formula, symmetry, method, minimum optical phonon frequency ω_min at the Γ point (imaginary modes negative) [cm-1]
rhombohedral MgCd2ZnSe4, "R3m, No. 160", r²SCAN, 28.38
RbYRuH6, F-43m, HSE, 54.88